DFT results

Compound & System & Theory & Remark & Total energy relative to the ferroelectric orthorhombic phase (Pca21) [meV per formula unit] \\
\hline
(Gd, Ti)-codoped ZrO$_{2}$ in the antipolar Pbca structure (12.5% and 6.25% cation substitution, respectively, with compensating vacancies at 3.12% of O sites) & zero external stress, random alloy modelled by one Zr$_{26}$Gd$_{4}$Ti$_{2}$O$_{62}$ SQS & HSE06 on r2SCAN+rVV10 geometries & not checked against measurements; the polar phase is strongly distorted & 2.6 \\
boron-doped Hf$_{0.5}$Zr$_{0.5}$O$_{2}$, antipolar orthorhombic phase (Pbca), 12.5% of cation sites doped, 3.12% of oxygen sites vacant as compensation & zero external stress, random alloy modelled by one Hf$_{14}$Zr$_{14}$B$_{4}$O$_{62}$ SQS & r2SCAN meta-GGA & not checked against measurements & -6.9 \\
antipolar Pbca phase of ZrO$_{2}$ with 3.12% cation-site Al and 1.56% anion-site F substitution & zero external stress, random alloy modelled by one Zr$_{31}$AlO$_{63}$F SQS & DFT (PBEsol) & not checked against measurements & -1.0 \\
antipolar orthorhombic (Pbca) HfO2 with La on 6.25% of the cation sites, Sc on 6.25% of the cation sites and compensating vacancies on 3.12% of the O sites & stress-free, one quasi-random Hf28La2Sc2O62 cell & DFT (PBEsol) & not checked against measurements & -10.6 \\